First-principles data

| Crystal | Case | Method | Zr 4d share of the extra electron's orbital in the relaxed anion [%] | Root-mean-square radius of the extra electron's orbital in the relaxed anion [Å] |
|---|---|---|---|---|
| gaseous ZrF | name: zirconium monofluoride | ωB97M-V//ωB97X-D3(BJ) | 93 | 1.5 |